DFT results

Zr2Mo3Ir in P63/mmc | r2SCAN | real relative permittivity (n² − k²) at 633 nm: -0.38 | imaginary part of the dielectric function at 633 nm: 31
VW$_{4}$Mo$_{2}$ in #2 | r2SCAN | real relative permittivity (n² − k²) at 633 nm: -0.86 | imaginary part of the dielectric function at 633 nm: 27
PdAu$_{2}$Sn$_{3}$ in #167 | r2SCAN | real relative permittivity (n² − k²) at 633 nm: -21 | imaginary part of the dielectric function at 633 nm: 24
Sr$_{2}$CuAg in #38 | r2SCAN | real relative permittivity (n² − k²) at 633 nm: -9.6 | imaginary part of the dielectric function at 633 nm: 11
CaPtAl$_{9}$ in #194 | r2SCAN | real relative permittivity (n² − k²) at 633 nm: -11 | imaginary part of the dielectric function at 633 nm: 37
YSc$_{3}$Ru$_{2}$ in #123 | r2SCAN | real relative permittivity (n² − k²) at 633 nm: 0.37 | imaginary part of the dielectric function at 633 nm: 13
Pd$_{5}$Ga$_{2}$Sn in #140 | r2SCAN | real relative permittivity (n² − k²) at 633 nm: 0.98 | imaginary part of the dielectric function at 633 nm: 23
VNi$_{4}$Zn$_{3}$ in #123 | r2SCAN | real relative permittivity (n² − k²) at 633 nm: -7.1 | imaginary part of the dielectric function at 633 nm: 20
Pd8PtBi2 in Immm | r2SCAN | real relative permittivity (n² − k²) at 633 nm: -11 | imaginary part of the dielectric function at 633 nm: 21
Mg$_{3}$AgAu$_{5}$ in #193 | r2SCAN | real relative permittivity (n² − k²) at 633 nm: -20 | imaginary part of the dielectric function at 633 nm: 9.6
Pd$_{8}$Sn$_{2}$Sb in #71 | r2SCAN | real relative permittivity (n² − k²) at 633 nm: -7.6 | imaginary part of the dielectric function at 633 nm: 18
CaIn5 in Immm | r2SCAN | real relative permittivity (n² − k²) at 633 nm: -31 | imaginary part of the dielectric function at 633 nm: 18
Zr$_{6}$C$_{2}$NS$_{3}$ in #12 | r2SCAN | real relative permittivity (n² − k²) at 633 nm: 3.4 | imaginary part of the dielectric function at 633 nm: 8.7
Y$_{4}$HfZn$_{5}$ in #123 | r2SCAN | real relative permittivity (n² − k²) at 633 nm: 3.3 | imaginary part of the dielectric function at 633 nm: 18
SrRh$_{6}$Ge$_{4}$ in #187 | r2SCAN | real relative permittivity (n² − k²) at 633 nm: 1.2 | imaginary part of the dielectric function at 633 nm: 23
Mg$_{2}$ZnIn in #47 | r2SCAN | real relative permittivity (n² − k²) at 633 nm: -20 | imaginary part of the dielectric function at 633 nm: 27